First-principles data

Crystal & Symmetry & System & Method & Nearest-neighbour distance d_NN of Si (neighbour: F), charge +5 [Å] & off-centre displacement of the Si atom at charge +5 [Å] & Nearest-neighbour distance d_NN of Si (neighbour: F), charge +3 [Å] & off-centre displacement of the Si atom at charge +3 [Å] & Nearest-neighbour distance d_NN of Si (neighbour: F), charge +2 [Å] & off-centre displacement of the Si atom at charge +2 [Å] \\
\hline
cubic CaF2 & Fm-3m & silicon dopant on a fluorine site (Si_{F}) & HSE06 hybrid DFT & 1.67 & 1.73 & 1.71 & 2.09 & 1.76 & 1.82 \\